We ran PBEsol on ErPt5 intermetallic in P6/mmm, #191 (uniaxial [11-20] strain of -1.6%) and found that its electronic DOS in a window of about ±0.2 eV centered on the Fermi energy is 1.402 states/eV per atom, its spin polarization near the Fermi level is -52.84 %, its maximum local spin moment is 2.539 μB, its energy difference ΔE with respect to the unstrained lattice is 3.448 meV atom⁻¹ and its uniaxial stress (+ tensile, − compressive) is -4.013 GPa.
We ran PBE on CSi3 in P3m1, #156 ([0001]–[1-100] shear strain: +5.4%) and found that its electronic DOS in a window of about ±0.2 eV centered on the Fermi energy is 0.247 states/eV per atom and its mean Fermi velocity ⟨v_F⟩ is 5.632 10⁵ m/s.
When W2SiGe3 in Amm2, #38 is calculated with PBEsol, the electronic DOS in a window of about ±0.2 eV centered on the Fermi energy is 0.245 states/eV per atom.
We ran PBE on niobium platinum silicide (NbPtSi) in F-43m, #216 and found that its electronic DOS in a window of about ±0.2 eV centered on the Fermi energy is 1.319 states/eV per atom, its mean Fermi velocity ⟨v_F⟩ is 2.304 10⁵ m/s, its Voigt–Reuss–Hill shear modulus is 28.21 GPa, its Young's modulus E in the Hill approximation is 80.36 GPa, its C11 is 204.6 GPa and its C12 is 163.7 GPa.
We ran PBE+SOC on Sn3Ge2C in Imm2, #44 and found that its electronic DOS in a window of about ±0.2 eV centered on the Fermi energy is 0.103 states/eV per atom.
When VWS3Te in P3m1, #156 is calculated with PBE+D3(BJ), the electronic DOS in a window of about ±0.2 eV centered on the Fermi energy is 0.429 states/eV per atom, the spin polarization near the Fermi level is -45.69 % and the maximum local spin moment is 0.621 μB.
We ran SCAN on NiCu intermetallic in P-6m2, #187 (remark: doubtful) and found that its electronic DOS in a window of about ±0.2 eV centered on the Fermi energy is 0.780 states/eV per atom.
We ran LDA on LiIn7 intermetallic in P-6m2, #187 and found that its electronic DOS in a window of about ±0.2 eV centered on the Fermi energy is 0.417 states/eV per atom.
We ran LDA on nickel tin sulfide (NiSnS3) in R3m, #160 ([1-100]–[11-20] shear strain: +2.25%) and found that its electronic DOS in a window of about ±0.2 eV centered on the Fermi energy is 0.464 states/eV per atom, its energy difference ΔE with respect to the unstrained lattice is 1.626 meV atom⁻¹ and its τ_shear is 1.343 GPa.
We ran PBEsol on TaNbCo6 in P-6m2 (-1.2% biaxial strain in the (0001) plane) and found that its electronic DOS in a window of about ±0.2 eV centered on the Fermi energy is 0.918 states/eV per atom, its energy difference ΔE with respect to the unstrained lattice is 6.074 meV atom⁻¹ and its average in-plane normal stress (+ tensile, − compressive) is -7.026 GPa.
When HgAl5 in P-6m2 (on the lattice of HgGa5) is calculated with r2SCAN, the electronic DOS in a window of about ±0.2 eV centered on the Fermi energy is 0.442 states/eV per atom.
We ran LDA on manganese indium phosphide (Mn2InP3) in P-6m2, #187 (at p = 9 GPa) and found that its electronic DOS in a window of about ±0.2 eV centered on the Fermi energy is 0.815 states/eV per atom.
When Zr4CBi4 in I4/mmm, #139 is calculated with LDA, the electronic DOS in a window of about ±0.2 eV centered on the Fermi energy is 0.924 states/eV per atom.
When TaGe in F-43m (at 4 GPa) is calculated with r2SCAN, the electronic DOS in a window of about ±0.2 eV centered on the Fermi energy is 0.658 states/eV per atom and the mean Fermi velocity ⟨v_F⟩ is 4.510 10⁵ m/s.
When hafnium zirconium titanium nitride (Hf2ZrTiN4) in Cm, #8 (+3% biaxial strain in (001), no Poisson relaxation) is calculated with LDA, the electronic DOS in a window of about ±0.2 eV centered on the Fermi energy is 0.390 states/eV per atom, the energy difference ΔE with respect to the unstrained lattice is 39.73 meV atom⁻¹ and the average in-plane normal stress (+ tensile, − compressive) is 18.43 GPa.
When Ti5C2N3 in R-3m, #166 is calculated with r2SCAN, the electronic DOS in a window of about ±0.2 eV centered on the Fermi energy is 0.312 states/eV per atom.